Computed values

CrMnAl (I4mm, no. 107) | HSE06 hybrid DFT | density of states within about 0.2 eV of the Fermi level: 0.413 states/eV per atom | mean Fermi velocity: 4.094 10⁵ m/s | shear modulus (Hill average): 147.0 GPa | Young's modulus (Hill average): 360.1 GPa | elastic constant C11: 426.0 GPa | elastic constant C12: 96.22 GPa